Computed values

Compound  Space group  Case  Method  Result
NiAgBr$_6$  C2/m  using the PdAgBr$_6$ cell parameters  optB88-vdW  average DOS within approximately ±0.2 eV of the Fermi level 0.765 states/eV per atom
Co$_2$NiIr$_2$Al$_5$  P$\bar{1}$  C2/m ordering  HSE06  theoretical E$_g$ 0.00 eV